Computed values

| Compound | Space group | System | Method | Remark | Result |
|---|---|---|---|---|---|
| Ta5Mo | P-3m1, No. 164 | (10-10) face, 12.0-Å-thick slab | DFT (PBEsol) | - | work function 3.92 eV |
| MnSn4Se5 | I4, No. 79 | - | PBEsol+DMFT | - | largest lasting moment of a d shell in the paramagnet 4.813 μB; largest instantaneous moment of a d shell 4.833 μB |
| UMoB4 | Cmmm, No. 65 | - | DFT (PBEsol) | - | volume 10.2 Å³/atom |
| V2S3 | R-3c, No. 167 | (10-11) face, 7.0-Å-thick slab | DFT (r2SCAN) | - | largest spin moment on one atom 2.130 μB |
| Ta4CoAl | P4/mcc, No. 124 | Vac_Ta[0] center, 24-atom cell, μ_i = μ_i(pure element) | DFT (PBEsol) | - | formation energy 3.58 eV |
| Ag4CoIr3Te8 | R-3m, No. 166 | - | MACE-MPA-0 (machine-learned potential) | - | formation energy -0.11 eV/atom |
| Mn2GeI6 | P-31m | sheet, 2 layers | LDA+U | not the ground state | largest spin moment on one atom 4.541 μB |
| Sn2Si5C4Ge3 | Cm | P substituting for Ge (next to 4 Si), 16.7% P | vdW-DF3-opt2 | - | density of states within about 0.4 eV of the Fermi level 0.201 states/eV per atom |